Computed values

DFT-r2SCAN run on hexagonal SiC in P63mc, No. 186, 4H, (11-20)[0001] shear, all other stress components relaxed finished: strain normal to the plane (at 21% shear strain) = -1.4 %, strain normal to the plane (at 24.5% shear strain) = -1.9 %, strain normal to the plane (at 28% shear strain) = -2.4 %, strain normal to the plane (at 31.5% shear strain) = -3.1 %
DFT-r2SCAN run on a-InGaZnO (In:Ga:Zn = 4:2:3), Zn atom (bonded to 4 O; to 5 O without the defect; 2.35 Å from the defect) at an O vacancy holding one H (charge +1; as H on metal; the missing O was bonded to 1 In, 1 Ga and 1 Zn; nearest metals Ga at 1.9 Å, Zn at 2.3 Å, In at 2.6 Å, Zn at 3.0 Å and In at 3.5 Å) (remark: not checked against measurements; a learned potential made the glass; without the cell's charged background, about 0.2 eV higher per unit of positive charge; with the core hole its sign may differ) finished: initial-state Zn 1s binding-energy shift (relative to its element's mean in the defect-free film) = -0.27 eV, initial-state Zn 1s binding-energy shift (relative to the same atom without the defect) = 0.47 eV
rev-vdW-DF2 run on elementary step MoOBr* → MoO* + Br* on Si-terminated MoSi2(10-11) (hexagonal phase) (remark: the surface itself rearranges) finished: Mo-Br distance in the transition state (breaking bond) = 2.98 Å, magnitude of the transition state's imaginary frequency (rigid slab) = 45 cm-1, net Bader charge on the adsorbate in the transition state = -1.17 e, zero-point correction to the forward barrier = -0.01 eV
rev-vdW-DF2 on r²SCAN+rVV10 geometries run on hydrogenated amorphous silicon carbonitride (SiCN:H) with 21% H (modelled as Si46N32C26H28), reaction Si-C + H2O → Si-OH + H-C of one molecule with one Si-C bond, mean over 3 typical bonds (remark: barely checked against measurements; the glass is a bond-switching model; this glass's gap and easiest reactions may be those of defects; probably about 0.2 eV too low, to judge by coupled cluster on molecules; many such bonds gave no path) finished: transition-state energy (relative to the free gas and the empty glass) = 1.70 eV
r²SCAN+rVV10//rev-vdW-DF2 run on reaction CO2* → CO* + O* on Al/Ni-terminated NiAl(110) precovered with 4.3 CO per nm², lateral cell area: 0.94 nm² (remark: the same calculation in rev-vdW-DF2 missed its lab check on clean surfaces' barriers; any barrier to entering the layer is left out; the saddle is mainly another motion than the bond's breaking) finished: energy of the transition state relative to the gas-phase reactant = -0.39 eV
DFT-r2SCAN run on Si(ads) on the CrB-type CaSi(001) surface (Ca/Si termination), unreconstructed surface (remark: this method missed its lab check on pure metals' adatoms; uses lower magnetic states in which it wasn't relaxed; this ideal face wouldn't be stable in equilibrium) finished: migration barrier (along [100]) = 1.56 eV, activation energy of diffusion, formation plus migration (along [100], stoichiometric crystal at 300 °C) = 1.78 eV
LAK on r²SCAN geometries run on a-InGaZnO (In:Ga:Zn = 5:1:3), In atom (bonded to 5 O; 3.67 Å from the defect) at an O vacancy holding one H (charge +1; as H on metal; the missing O was bonded to 3 In and 1 Zn; nearest metals In at 2.0 Å, In at 2.2 Å, Zn at 2.2 Å, In at 2.7 Å and In at 3.5 Å) (remark: such values missed their lab check, which had only other elements; a learned potential made the glass) finished: quadrupole coupling C_Q of ¹¹⁵In = -158 MHz
HSE06-D3(BJ) on r²SCAN+rVV10 geometries run on a parallel bilayer of WSi2N4 sliding from AbBcBbA BcCaCcB to AbBcBbA CaAbAaC stacking, sites lettered from the bottom, anions in capitals (remark: not checked against measurements) finished: change in the electrostatic potential step (vacuum above minus below) = -258.6 mV, switchable 2D polarization (half the magnitude of the change in the vertical dipole per area) = 1.145 pC/m